First-principles data

We ran ωB97M-V without VV10//ωB97X-D3(BJ) on gaseous SbCl2(OSiMe3) (name: dichloro(trimethylsiloxo)antimony) (remark: not checked against measurements) and found that its static isotropic electronic polarizability α_iso is 19.4 Å³.

We ran ωB97M-V without VV10//ωB97X-D3(BJ) on gaseous Sc(NH2)(OiPr)2 (name: amidodiisopropoxoscandium) (remark: not checked against measurements) and found that its static isotropic electronic polarizability α_iso is 19.4 Å³.

We ran ωB97M-V without VV10//ωB97X-D3(BJ) on gaseous Hf(OMe)4(NMe3) (name: tetramethoxo(trimethylamine)hafnium) (remark: not checked against measurements) and found that its static isotropic electronic polarizability α_iso is 23.3 Å³.

We ran ωB97M-V without VV10//ωB97X-D3(BJ) on gaseous Ti(OMe)4(NHMe2) (name: (dimethylamine)tetramethoxotitanium) (remark: not checked against measurements) and found that its static isotropic electronic polarizability α_iso is 21.4 Å³.

When gaseous Se(NH2)(NHtBu) (name: amido(tert-butylamido)selenium) is calculated with ωB97M-V without VV10//ωB97X-D3(BJ) (remark: not checked against measurements), the static isotropic electronic polarizability α_iso is 14.5 Å³.

We ran ωB97M-V without VV10//ωB97X-D3(BJ) on gaseous W(CO)5(NMe3) (name: pentacarbonyl(trimethylamine)tungsten) (remark: not checked against measurements) and found that its static isotropic electronic polarizability α_iso is 25.9 Å³.

When gaseous LaH(iPr)2 (name: hydridodiisopropyllanthanum) is calculated with ωB97M-V without VV10//ωB97X-D3(BJ) (remark: not checked against measurements), the static isotropic electronic polarizability α_iso is 20.3 Å³.

We ran ωB97M-V without VV10//ωB97X-D3(BJ) on gaseous Te(NH2)(OtBu) (name: amido(tert-butoxo)tellurium) (remark: not checked against measurements) and found that its static isotropic electronic polarizability α_iso is 15.4 Å³.

When gaseous Si(GeH3)(NMe2)3 (name: tris(dimethylamino)(germyl)silane) is calculated with ωB97M-V without VV10//ωB97X-D3(BJ) (remark: not checked against measurements), the static isotropic electronic polarizability α_iso is 24.0 Å³.

We ran ωB97M-V without VV10//ωB97X-D3(BJ) on gaseous Se(OH)(OtBu) (name: (tert-butoxo)(hydroxo)selenium) (remark: not checked against measurements) and found that its static isotropic electronic polarizability α_iso is 13.0 Å³.